First-principles data

Sc on Si's site next to interstitial O in 4H-SiC (space group P63mc) (4H polytype, charge 0, spin 1/2, on the quasi-cubic site of Si, about Cs symmetry, nucleus: C with 1 O at 1.36 Å, 2 Si at 1.83 Å and 1 Sc at 2.42 Å, with the most spin) was studied in r2SCAN on HSE06 geometries, where its net spin on the atom (in its Voronoi cell) equals 0.610 electrons.
an O vacancy holding one H in amorphous In-Sb oxide (In:Sb = 5:1) (mean over sites) was studied in r2SCAN + transition-state theory (remark: a learned potential made the glass; not checked against measurements; in r2SCAN it would probably ionise first at some sites), where its log10 of the lowest-barrier hop's rate per second (charge +1, H moves among the metals, at 100 °C) equals -9.6, its log10 of the lowest-barrier hop's rate per second (charge +1, H moves among the metals, at 250 °C) equals -3.0 and its log10 of the lowest-barrier hop's rate per second (charge +1, H moves among the metals, at 400 °C) equals 0.7.
Within rev-vdW-DF2, O diffusion along the metastable form of the coincidence interface of Mo(110) with two sheets of graphene (matched at 16:22 surface cells, rotated by 6.2°, graphene strained by -0.1% and -2.6%) (remark: the same calculation in r2SCAN missed its lab check; an idealized interface; some host atoms leave their sites in the lowest form; the clean interface may be only metastable) is found to have an energy of the interstitial O above the most stable state of O there of 0.00 eV.
Within RPBE on rescaled PBEsol geometries, the solute Ag on the (111) surface of Ir (space group Fm-3m) (unreconstructed, with the B step (close-packed, with a triangular microfacet), on the vicinal (332) surface with terraces 12.5 Å wide, one Ag per 8.1 Å of step, relative to Ag in place of a top-layer Ir atom in the terrace's middle) (remark: not checked against measurements; a single point with large forces left, so relaxing it would change the energy) is found to have a site energy (in place of a step-edge Ir atom) of -0.55 eV, a site energy (in place of a top-layer Ir atom at the step's foot) of 0.95 eV, a site energy (attached to the step as an adatom, with the extra Ir atom at the bulk's energy) of -0.63 eV and a site energy (as an adatom on the terrace, with the extra Ir atom at the bulk's energy) of -0.33 eV.
Within r²SCAN, TiB2 (space group No. 191) (AlB2-type structure, in shear on (10-10) along [-12-10], other stresses relaxed) is found to have a volume change (at 1.4% shear strain) of 0.0 %, a volume change (at 3.5% shear strain) of 0.1 %, a volume change (at 7% shear strain) of 0.3 %, a volume change (at 10.5% shear strain) of 0.7 %, a volume change (at 14% shear strain) of 1.4 % and a volume change (at 17.5% shear strain) of 2.2 %.
Within r2SCAN on r2SCAN+rVV10 geometries, intact adsorbed SiH2 on a-HfO2 functionalized with OH at 6.7 groups/nm² (coverage 0.84 per nm²) (remark: one small patch, and a learned potential made the glass; at best metastable, as a reacted form is lower; a bond of the surface opens) is found to have a shift of the vacuum level by the adsorbate (relative to the adsorbate-free surface) of 0.11 eV.
sphalerite-type Al0.67Sc0.33N with 8.33% Hf occupancy of the cation sites and 8.33% C occupancy of the anion sites (stress-free, one quasi-random Al28Sc16Hf4C4N44 cell) was studied in r2SCAN+rVV10, where its volume per cation site equals 24.21 Å³.
Ni at an interstitial site in diamond cubic Si (space group No. 227) (neutral) was studied in HSE06 (partly with r2SCAN force constants) + T-matrix (remark: not checked against measurements; rough, as an atom is too loosely held to be harmonic), where its lowest resonant phonon-scattering frequency (sharp or broad, from the scattering phase shifts) equals 1.1 THz.